DFT results

At the DFT-r2SCAN level, the H interstitial near the interface between HfO2/SiO2 and Si0.75Ge0.25(001) strained to Si (0.7 Å into the amorphous SiO2 from interface 4, the lower (001) face of Si0.75Ge0.25 against SiO2, bonded to 1 O at charge +1, bonded to 1 Si at charge -1) (remark: one site in one model; shallow levels aren't counted; its depth differs with its charge) shows a stable charge state across the Si0.75Ge0.25 band gap of -1 e.
At the DFT-r2SCAN level, a Si dangling bond (backed by two O and one Si) with added F near the interface of SiO2 on Si0.75Ge0.25(110) strained to Si (1.4 Å into the amorphous SiO2 from interface 1) (remark: one site in one model; shallow levels aren't counted; a lower structure may be missing) shows a stable charge state across the Si0.75Ge0.25 band gap of 0.00 e.